Simulation summary

1. InAl3Sb4 in I-42m, +2% biaxial strain in the (100) plane: GLLB-SC computed band gap 1.40 eV
2. BaSrCa2Zn2Te6 in Amm2, No. 38: PBEsol ε(0) 14.9
3. Cd4SSeTe2 in P-42m, No. 111, +4.5% shear strain between [001] and [100]: PBEsol strain energy per atom 3.796 meV/atom, shear stress σ_s 0.900 GPa
4. Be4Se3O in P-43m: AM05 wavenumber of the lowest-lying optical phonon at the Brillouin zone centre (negative if imaginary) 144.6 1/cm, direction-averaged optical dielectric constant 6.121, zero-frequency electronic refractive index (directional average) 2.474, refractive index difference n_e − n_o 0.000
5. CsLi2As in R-3m, No. 166: PBEsol (remark: without LO-TO splitting) highest Γ-point phonon frequency 431 1/cm
6. InAl in Pmmn, No. 59: HSE06 mean atomic volume 22.9 Å³/atom
7. RhCu2Al2 in P3m1, No. 156: MS2 DOS within ~0.2 eV of E_F 0.420 states/eV per atom
8. MgCoMn3O8 in P63mc, No. 186: HSE06 (remark: not the ground state) directionally averaged hole effective mass (harmonic mean) 3.495 m_0, maximum atom-resolved spin moment 2.746 Bohr magnetons
9. Li2SrTiO4 in I-42m, No. 121: PBEsol+D3(BJ) (remark: without LO-TO splitting) highest Γ-point phonon frequency 720 1/cm
10. TaNi4Cu in F-43m: HISS+SOC DOS within ~0.2 eV of E_F 0.434 states/eV per atom
11. NaCuC2 in P4/mmm, No. 123, +2% biaxial strain in the (110) plane: PET-OMAD-S (machine-learned potential) mean atomic volume 17.5 Å³/atom
12. SrSnS2 in P4/mmm, No. 123: HSEsol computed min. direct gap 0.186 eV